DFT results

CoCu3 (space group Cmmm) (-1.5% biaxial strain in the (001) plane) was studied in PBEsol, where its magnetization M equals 0.32 μB per atom. Within RPBE, FeNiO2 (space group C2/m) (-1% uniaxial strain along [010]) is found to have a magnetization M of 0.00 μB per atom.